The (010) surface of Sr2Ag2Ge [C2/c] (6.0 Å film) was studied in HSEsol, where its computed energy gap equals 0.00 eV.

Within HSE, ZnCd₄Se₂S₃ [P1] is found to have a computed energy gap of 1.96 eV.

Within LDA, the (0001) surface of Pd3AuSb8 [R-3] (7.5 Å film) is found to have a computed energy gap of 0.00 eV.

Within HSE, RuCaBa₂O₆(110) surface [Fm3̄m] (8.8 Å film) (remark: not the ground state; doubtful: the run may have ended in a false, metastable or unconverged electronic or spin state) is found to have a computed energy gap of 0.00 eV.

Within GGA-PBEsol, the (001) surface of Ti8Al [I4/mmm] (3.9 Å film) is found to have a computed energy gap of 0.00 eV.

ordered Rb₀.₅K₂.₅As(112̄0) surface [P3m1] (14.4 Å film) was studied in GGA-PBEsol, where its computed energy gap equals 0.00 eV.

Within LDA, Hg₃BeTe₄ [P4̄3m] (remark: doubtful: the gap is so narrow that the bands may be crossed or inverted) is found to have a computed energy gap of 0.07 eV.

WZrGe(100) surface [Pnma] (14.0 Å film) was studied in HSEsol+SOC, where its computed energy gap equals 0.00 eV.